According to DFT-r2SCAN, an O vacancy with 2 H atoms added near the interface between Al₂O₃ and In₀.₅Ga₀.₅As(110) (0.3 Å inside the amorphous Al₂O₃ layer, measured from interface 1 with the upper (110) face of In₀.₅Ga₀.₅As) (remark: one site in one model; this method missed its lab check) has an As-H bond distance, charge state +2 of 1.500 Å, an ω_e of the As-H stretch, charge state +2 of 2274 cm⁻¹, an anharmonic As-H stretch wavenumber, charge state +2 of 2206 cm⁻¹, a harmonic ω(As-D) at charge state +2 of 1619 cm⁻¹ and an anharmonic As-D stretching frequency, charge state +2 of 1584 cm⁻¹.